Calculated properties

Formula	Symmetry	Theory	Theoretical E$_{gap}$ [eV]
LiHg$_{2}$GaTe$_{4}$	I-4	HSE06	1.3